{"compound": "Ta2TiSiC4(11-20) surface", "space_group": "#156", "system": "film thickness 8.2 Å", "method": "r2SCAN+SOC", "vacuum work function [eV]": 3.9}
{"compound": "YCuZn(10-10) surface", "space_group": "#189", "system": "film thickness 18.3 Å", "method": "HSE06", "vacuum work function [eV]": 3.2}
{"compound": "Zr2CoSi2(010) surface", "space_group": "#12", "system": "film thickness 5.8 Å", "method": "HSE12s", "vacuum work function [eV]": 4.0}
{"compound": "CaFeNiSi2", "space_group": "I-4m2", "system": "(100) surface, 5.8 Å film", "method": "r2SCAN", "vacuum work function [eV]": 3.9}
{"compound": "TaVRuAl(110) surface", "space_group": "#216", "system": "film thickness 8.7 Å", "method": "r2SCAN", "vacuum work function [eV]": 4.6}
{"compound": "Zr4Sn2CN(11-20) surface", "space_group": "#164", "system": "film thickness 8.3 Å", "method": "HSE06", "vacuum work function [eV]": 3.4}
{"compound": "Co5NiAl6", "space_group": "P2/m", "system": "(100) surface, 18.0 Å film", "method": "r2SCAN", "vacuum work function [eV]": 4.9}
{"compound": "Nb6Mo5Mn(001) surface", "space_group": "#71", "system": "film thickness 6.7 Å", "method": "PBEsol", "vacuum work function [eV]": 4.7}